- InAl2P2As (Cm), neutral Al vacancy (next to 2 As and 2 P), 36-atom cell: r²SCAN total spin magnetic moment of the cell 2.999 μB, maximum site-projected spin moment 0.403 μB